First-principles data

Within r2SCAN with a full core hole, an O atom (neighbours Ga at 1.84 Å (which has 4 O), Ga at 1.95 Å (5 O), In at 2.12 Å (6 O)) in amorphous InGaZnO4 (defect-free, quenched sample 7, rearranged to a lower form, 1 eV broadening, energy scale calibrated to ZnO's measured peak) (remark: not checked against measurements; a learned potential made the glass) is found to have a σ_peak (O K-edge absorption, 1st of 3 peaks) of 0.99 Mb, a maximum cross-section σ_max of O K-edge absorption peak 2 of 3 of 0.78 Mb and an O K-edge XANES peak cross-section (peak 3 of 3) of 0.68 Mb.